Simulation summary

PET-OMat-S (machine-learned potential) predicts that Br substituting for S in Cd4Se3S (P-43m) (1 in 4) has an energy of substitution of -0.1 eV.